DFT results

We ran r2SCAN on HSE06 geometries on Pb on Hf's site in monoclinic HfO2 [P21/c] (charge +1, spin 1/2, about C1 symmetry, nucleus: O with 3 Hf at 2.04 to 2.16 Å, 2.66 Å from the atom with the most spin) and found that its spin density integrated over the atom's Voronoi cell is 0.090 electrons.